With r²SCAN + SOC, we obtain for HgIn4P4S (space group R3m) (remark: The undoped crystal's own electrons and holes change the coefficient by 10 μV/K or more up to 10¹⁸ per cm³ at 900 K, and the second set's often at heavier doping and lower temperature too. Those values hang on the gap, and on giving electrons and holes the same relaxation time. r2SCAN usually makes a gap too narrow. HSE06 gives these bands a gap of 1.16 eV) an intrinsic σ/τ at 600 K of 0.0020 ×10¹⁸ per Ω m s and an intrinsic σ/τ at 900 K of 0.044 ×10¹⁸ per Ω m s.